PBEsol ΔSCF on r²SCAN+rVV10 geometries gives a surface Hf atom (bonded to 6 O, and to O of the adsorbate; 2.0 Å below the adsorbate-free surface's top heavy atom) beside the adsorbed product of the step O-HfI3* + H2O → O-HfI2(OH)* + HI (earlier: HfI4 binds at O-H and loses I as HI) on hydroxylated monoclinic HfO2 (-111) facet with 2.3 terminal OH and 2.3 μ-OH groups per nm² (coverage = 0.76/nm2) (remark: its lab check passed, but had no case like this; its calibration, in a metal, may not carry over; the product may have lower forms; less sure for a transition metal in a compound) a core-level Hf 4f7/2 binding energy (from the vacuum level of the adsorbate-free surface, calibrated to one measured line) of 21.04 eV.